First-principles data

Calculations on BaHg2CdZn [P4/nmm, No. 129] with r²SCAN yield a density of 8.87 g/cm³, an energy above competing phases of 37 meV/atom, a cohesive energy of 1.47 eV/atom and a states at Fermi level of 0.62 per eV per atom.
With r²SCAN, we obtain for LiMg2Tl [Fm-3m, No. 225] a density of 5.24 g/cm³, an energy above competing phases of 13 meV/atom, a cohesive energy of 1.92 eV/atom and a states at Fermi level of 0.23 per eV per atom.
With r²SCAN+rVV10, we obtain for KCuS [Pnma, No. 62] a density of 2.61 g/cm³, an energy above competing phases of 36 meV/atom and a cohesive energy of 3.53 eV/atom.
Calculations on RuSiP [P21/c] with r²SCAN yield a density of 5.96 g/cm³, an energy above competing phases of 270 meV/atom, a cohesive energy of 5.14 eV/atom and a states at Fermi level of 0.46 per eV per atom.
Calculations on MgCuAl [F-43m, No. 216] with GGA-PBEsol yield a density of 3.62 g/cm³ and a states at Fermi level of 0.41 per eV per atom.
With r²SCAN, we obtain for PtCu4Al2 [C2/m, No. 12] a density of 9.40 g/cm³, an energy above competing phases of 35 meV/atom, a cohesive energy of 4.47 eV/atom and a states at Fermi level of 0.24 per eV per atom.
With r²SCAN+rVV10, we obtain for PbBI5 [P4/n, No. 85] a density of 5.13 g/cm³, an energy above competing phases of 70 meV/atom and a cohesive energy of 2.67 eV/atom.
Calculations on Ta2Co2NiGe [Cmcm, No. 63] with GGA-PBEsol yield a density of 13.21 g/cm³ and a states at Fermi level of 0.90 per eV per atom.
With r²SCAN, we obtain for BaSr3Pb3Si [Imm2, No. 44] a density of 6.13 g/cm³, a cohesive energy of 3.22 eV/atom and a states at Fermi level of 0.313 per eV per atom.
Calculations on KCu4AuS2 [P4/mmm, No. 123] with r²SCAN yield a density of 6.24 g/cm³ and a states at Fermi level of 0.105 per eV per atom.
With optB86b-vdW, we obtain for YInTe3 [P3m1, No. 156] a density of 5.49 g/cm³ and an energy above competing phases of 25 meV/atom.
Calculations on LaIrGe [I41md, No. 109] with r²SCAN yield a density of 9.85 g/cm³, an energy above competing phases of 6 meV/atom, a cohesive energy of 5.92 eV/atom and a states at Fermi level of 0.38 per eV per atom.